First-principles data

Pt2Al3 [P-3m1], under biaxial strain of -3% in the (0001) plane | vdW-DF-C09 | near-Fermi-level density of states (DOS, window half-width ≈ 0.2 eV): 0.170 states/eV per atom | elastic strain energy: 26.49 meV per atom | average in-plane stress (tensile positive): -9.175 GPa
α-Zr2N2S | DFT-PBEsol | single-crystal elastic constant C13: 102.4 GPa | single-crystal elastic constant C33: 261.0 GPa | single-crystal elastic constant C44: 101.2 GPa | ν_H: 0.287 | polycrystalline P-wave velocity: 7.072 km s⁻¹ | isotropic aggregate V_S: 3.865 km s⁻¹